Simulation summary

compound, space group, case, functional, result
cubic Na3PSe4, I-43m, "Te substituting for Se, 1 in 16", B1WC, calculated max. energy gap near EF 1.989 eV; calculated ε(lowest unoccupied) − ε(highest occupied) 1.989 eV
(11-20) CsBr3 surface, R-3m, 6.4 Å slab, r2SCAN+D3(BJ)-ATM+SOC, IP 6.7 eV
Sr2MgIr4Sn3, P-4m2, "Al_Sn (5-fold site), dopant: Al, 8.33%", DFT-PBEsol, D(E) averaged from about 0.4 eV below to about 0.4 eV above EF 0.411 states/eV per atom
(0001) VPt3 surface, P63/mmc, 8.9 Å slab, MEAM (force field), surface energy per unit area 2.0 J m⁻²